Calculated properties

r²SCAN gives Sc2SiTe (space group R-3m) (+1% biaxial strain in the (10-10) plane) a strain normal to the (10-10) plane of -0.734 %.
HSE predicts that VFe4AlSi2 (space group R-3m) (-1.5% biaxial strain in the (10-10) plane) has a strain normal to the (10-10) plane of 0.849 %.
r²SCAN predicts that Sc4Au3In (space group R-3m, rhombohedral) (+1% (10-10) biaxial strain) has a strain normal to the (10-10) plane of -0.941 %.
r²SCAN predicts that Nb2AuC (space group R-3m, rhombohedral) (+1.5% (10-10) biaxial strain) has a strain normal to the (10-10) plane of -1.222 %.
r²SCAN predicts that InGaN2 (space group R-3m, rhombohedral) (-0.8% (10-10) biaxial strain) has a strain normal to the (10-10) plane of 0.714 %.
HSE predicts that Mg2Cd3S4Se (space group R3m) (-1.5% biaxial strain in the (10-10) plane) has a strain normal to the (10-10) plane of 1.555 %.
HSE gives LaLiSTe (space group R-3m, rhombohedral) (+1.5% (10-10) biaxial strain) a strain normal to the (10-10) plane of -1.363 %.
r²SCAN predicts that K4ZnSb2 (space group R-3m, rhombohedral) (+2% (10-10) biaxial strain) has a strain normal to the (10-10) plane of -1.041 %.